Simulation summary

tetragonal CaNb₂O₆Pb (P4/mmm, no. 123) by GGA-PBEsol → formation energy from the elements -2.5 eV atom⁻¹
orthorhombic N₆Ti₃V₂Zr (Pmm2, no. 25) by DFT-LDA → formation energy from the elements -2.1 eV atom⁻¹
SnSi3O8 (P2/m) by PBEsol+D3(BJ) → hole conductivity effective mass (directional harmonic mean) 1.331 m_0
BeAl (P-6m2), at 16 GPa by DFT-LDA → relative change in volume ΔV/V0 -11.90 %
tetragonal CrN₅Ti₃Zr (I4mm, no. 107), (001) biaxial strain, ε = -2.4% by GGA-PBEsol → net spin moment 0.2 μB per atom
monoclinic GaInTe₃ (C2/m, no. 12) by GGA-PBEsol → average Te-site bond length (first coordination sphere) 2.844 Å
tetragonal HfO₆Sr₂Ti (P4/mmm, no. 123) by GGA-PBEsol → average volume per atom 13 Å^3/atom
orthorhombic Cu₃Ni₃Sn₂ (Amm2, no. 38) by DFT-LDA (remark: doubtful: it includes the strain energy of another functional's geometry) → formation energy from the elements -0.1 eV atom⁻¹
PbAl2ZrO6 (P4/mmm) by DFT-LDA → calculated smallest direct gap 2.620 eV
tetragonal IrLaSi₃ (I4mm, no. 107) by GGA-PBE → formation energy from the elements -0.9 eV atom⁻¹
hexagonal MoReS₂Se₂ (P6̄m2, no. 187), +1.5% strain applied along the [112̄0] axis by optB88-vdW → average volume per atom 19 Å^3/atom
tetragonal KO₆Ti₂Y (P4/mmm, no. 123), at 1.5 GPa by GGA-PBE (remark: doubtful) → effective mass of electrons 0.59 m_0